First-principles data

PtRu$_3$Sc$_2$ in R$\bar{3}$m, No. 166; PBEsol+DMFT; maximum long-time d-shell magnetic moment in the paramagnetic phase: 0.154 μB; largest instantaneous d-shell moment m$_{inst}$: 1.542 μB; mass enhancement factor: 1.187
TaFe2Ga in Fm-3m; PBEsol+DMFT; maximum long-time d-shell magnetic moment in the paramagnetic phase: 0.106 μB; largest instantaneous d-shell moment m$_{inst}$: 1.654 μB; mass enhancement factor: 1.392
NiMgO$_2$ in I4$_1$/amd, No. 141, -1% biaxial strain in the (001) plane; PBEsol+DMFT (remark: not the ground state); maximum long-time d-shell magnetic moment in the paramagnetic phase: 1.880 μB; largest instantaneous d-shell moment m$_{inst}$: 1.909 μB
AlPt$_4$Ti in Cmmm, No. 65; PBEsol+DMFT; maximum long-time d-shell magnetic moment in the paramagnetic phase: 0.091 μB; largest instantaneous d-shell moment m$_{inst}$: 1.527 μB; mass enhancement factor: 1.042
MoZr$_3$CN$_3$ in Amm2, No. 38; PBEsol+DMFT; maximum long-time d-shell magnetic moment in the paramagnetic phase: 0.260 μB; largest instantaneous d-shell moment m$_{inst}$: 1.707 μB; mass enhancement factor: 1.154
L12 Co$_3$Ta, +1.5% biaxial strain in the (001) plane, other dimensions held; PBEsol+DMFT; maximum long-time d-shell magnetic moment in the paramagnetic phase: 0.255 μB; largest instantaneous d-shell moment m$_{inst}$: 1.455 μB; mass enhancement factor: 1.520
ZrTiAg2Cu2In2 in P-4m2; PBEsol+DMFT; maximum long-time d-shell magnetic moment in the paramagnetic phase: 0.332 μB; largest instantaneous d-shell moment m$_{inst}$: 1.717 μB; mass enhancement factor: 1.181
Co$_2$YBGe in I4mm, No. 107; PBEsol+DMFT; maximum long-time d-shell magnetic moment in the paramagnetic phase: 0.082 μB; largest instantaneous d-shell moment m$_{inst}$: 1.414 μB; mass enhancement factor: 1.195
VAgGa in P4/nmm; PBEsol+DMFT; maximum long-time d-shell magnetic moment in the paramagnetic phase: 0.237 μB; largest instantaneous d-shell moment m$_{inst}$: 1.888 μB; mass enhancement factor: 1.253
CuMoBa$_2$N in P4/mmm, No. 123; PBEsol+DMFT; maximum long-time d-shell magnetic moment in the paramagnetic phase: 1.695 μB; largest instantaneous d-shell moment m$_{inst}$: 2.331 μB
Co$_3$TiSc$_2$ in P2/m, No. 10; PBEsol+DMFT; maximum long-time d-shell magnetic moment in the paramagnetic phase: 0.289 μB; largest instantaneous d-shell moment m$_{inst}$: 1.609 μB; mass enhancement factor: 1.490
Ti$_3$C$_2$Al MAX phase; PBEsol+DMFT; maximum long-time d-shell magnetic moment in the paramagnetic phase: 0.065 μB; largest instantaneous d-shell moment m$_{inst}$: 1.530 μB; mass enhancement factor: 1.091